| crystal | space group | system | method | near-Fermi-level density of states (DOS, window half-width ≈ 0.2 eV) [states/eV per atom] | avg. Fermi velocity vF [10⁵ m/s] | strain-induced change in total energy [meV per atom] | average in-plane stress (tensile positive) [GPa] |
|---|---|---|---|---|---|---|---|
| tetragonal CHfNTi | P4/mmm, No. 123 | +1% biaxial strain in the (001) plane | PBEsol | 0.285 | 6.830 | 4.481 | 6.598 |